DFT results

trigonal CV$_{2}$ (No. 164) | BEEF-vdW | density of states within about 0.4 eV of the Fermi energy 0.645 states/eV per atom
tetragonal Zn$_{2}$AuCaGe (No. 107) | WC | density of states within about 0.4 eV of the Fermi energy 0.331 states/eV per atom
hexagonal Ru$_{3}$Sc$_{3}$Ge$_{2}$Si (No. 189), neutral vacancy on the ruthenium sublattice (V$_{\mathrm{Ru}}$), 27-atom supercell | HSE06 | density of states within about 0.4 eV of the Fermi energy 0.247 states/eV per atom
CoNi2Sn4 (R-3m), Al substituting for Ni, 25% Al | PBEsol | density of states within about 0.4 eV of the Fermi energy 0.550 states/eV per atom
orthorhombic Br3 Cl1 Cs2 I2 Ta1 (Fmm2) | HSE06 (remark: doubtful: a missing or small moment may come from starting with too little spin, or none) | density of states within about 0.4 eV of the Fermi energy 0.361 states/eV per atom
trigonal MoWTa$_{2}$C$_{4}$ (No. 156) | r2SCAN+SOC | density of states within about 0.4 eV of the Fermi energy 0.464 states/eV per atom
orthorhombic Zr$_{5}$Ge$_{3}$ (No. 69) | HSE06 | density of states within about 0.4 eV of the Fermi energy 0.689 states/eV per atom
MgScIrNi (F-43m) | HSE06 | density of states within about 0.4 eV of the Fermi energy 0.327 states/eV per atom